Calculated properties

Calculations on O in the asymmetric 52.2° Σ75 (3 -4 0)/(2 -11 10) boundary of a bcc Mo bicrystal (minimum-energy arrangement found, solute density 5.37 atoms nm⁻²) with LAK + Landauer transport (remark: the same calculation in r2SCAN missed its lab check on pure metals' clean boundaries; a lower structure may exist) yield a ΔRA relative to the clean boundary of 0.294 fΩ m², an area-normalized resistance of 1.29 fΩ m², a R̄ (incident from (3 -4 0) grain) of 59.8 %, a R̄ (incident from (2 -11 10) grain) of 59.2 % and a ballistic Landauer conductance per unit area of 0.4603 ×10¹⁵ S/m².
Calculations on Mg at the Σ7 (21-30)[0001] STGB in hcp Ru (occupying Ru lattice sites, 3.28 solutes per nm²) with LAK + Landauer transport (remark: the same calculation in r2SCAN missed its lab check on pure metals' clean boundaries; may not be converged) yield a ΔRA relative to the clean boundary of 0.285 fΩ m², an area-normalized resistance of 0.863 fΩ m², a R̄ of 55.9 % and a ballistic Landauer conductance per unit area of 0.6470 ×10¹⁵ S/m².
Calculations on tungsten at a coherent Σ3 (111)[1-10] twin boundary in face-centered cubic copper (occupying Cu lattice sites, 3.01 solutes per nm²) with LAK + Landauer transport (remark: the same calculation in r2SCAN missed its lab check on pure metals' clean boundaries; the solute hardly binds there; the solute's site lies off the boundary plane; may not be converged) yield a ΔRA relative to the clean boundary of 0.969 fΩ m², an area-normalized resistance of 0.994 fΩ m², a R̄ of 52.6 % and a ballistic Landauer conductance per unit area of 0.5289 ×10¹⁵ S/m².
Calculations on phosphorus replacing aluminum at a Σ9 (221)/[1-10] symmetrical tilt grain boundary in RuAl with the CsCl structure (boundary loaded with 3.75 solute atoms per nm²) with LAK + Landauer transport (remark: the same calculation in r2SCAN missed its lab check on pure metals' clean boundaries; may not be converged) yield a ΔRA relative to the clean boundary of 0.178 fΩ m², an area-normalized resistance of 1.08 fΩ m², a R̄ of 59.8 % and a ballistic Landauer conductance per unit area of 0.5541 ×10¹⁵ S/m².
Calculations on P impurity at the fcc Rh Σ9 (221)[1-10] symmetric tilt GB (interstitial impurity, 1.15 impurity atoms per nm²) with r²SCAN + Landauer transport (remark: this method missed its lab check on pure metals' clean boundaries; may not be converged) yield a ΔRA relative to the clean boundary of 0.031 fΩ m², an area-normalized resistance of 0.435 fΩ m², a R̄ of 49.5 % and a ballistic Landauer conductance per unit area of 1.139 ×10¹⁵ S/m².
With r²SCAN + Landauer transport, we obtain for Mg on the Ni site at the Σ3 (112)[1-10] symmetric tilt grain boundary of CsCl-type NiAl (boundary loaded with 4.98 solute atoms per nm²) (remark: this method missed its lab check on pure metals' clean boundaries; the solute changed the boundary's structure; may not be converged) a ΔRA relative to the clean boundary of 0.131 fΩ m², an area-normalized resistance of 0.422 fΩ m², a R̄ of 30.6 % and a ballistic Landauer conductance per unit area of 0.7264 ×10¹⁵ S/m².